| Formula | Case | Method | Remark | Result |
|---|---|---|---|---|
| Al-for-Ti substitution at the (113) twin interface in TiSi2 with the C54 structure | 1 solute atom per 0.72 nm², axes chosen with a < b < c | RPBE | not checked against measurements | energy change on moving the solute from a substitutional site in bulk TiSi2 to the most stable segregation site -1.26 eV |
| B substituting for Si at the coincidence interface of C54 TiSi2(001) with Si-terminated 3C-SiC(111) | substituting for Si 1.6 Å from the interface plane, one solute atom per 0.59 nm², matched at 3:7 surface cells, rotated by 10.7°, SiC strained by 1.6% and 1%, with a the shortest axis and c the longest | r2SCAN meta-GGA | not checked against measurements; an idealized interface, with no sites tried inside the SiC | solute segregation energy, referenced to a substitutional site in bulk TiSi2 (negative values favour segregation) -0.80 eV |
| Al substituting for Ti at the coherent interface of C54 TiSi2(001) with O-terminated α-quartz SiO2(0001) | one solute atom per 0.59 nm², matched at 1:1 surface cells, rotated by 0.1°, SiO2 strained by -2.9% and -3.4%, with a the shortest axis and c the longest | DFT (PBEsol) | not checked against measurements; an idealized interface, with no sites tried inside the SiO2; the solute relaxes over 1 Å off that site | energy change on moving the solute from a substitutional site in bulk TiSi2 to the most stable segregation site -2.42 eV |
| S substituting for Si at the metastable form of the coincidence interface of C54 TiSi2(001) with N-terminated wurtzite AlN(000-1) | one solute atom per 0.79 nm², matched at 4:9 surface cells, rotated by 0.1°, AlN strained by 2.5% and 1.9%, with a the shortest axis and c the longest | DFT (PBEsol) | not checked against measurements; an idealized interface, with no sites tried inside the AlN; the clean interface may be only metastable; the solute relaxes over 1 Å off that site | energy change on moving the solute from a substitutional site in bulk TiSi2 to the most stable segregation site -0.33 eV |